Simulation summary

When an AgInSbS4(011) slab (No. 74) (outermost layer half a plane of In, subsurface Ag) is calculated with r²SCAN, the γ_surf is 0.38 J/m².
We ran r²SCAN with HSE06 band edges on the point defect V_{Be} in Ag2BeGeSe4 (No. 82) (optimal growth conditions for forming the defect) (remark: further charges may be stable) and found that its defect formation energy ΔH_D,q (q = -2, E_F = E_V) is 2.13 eV.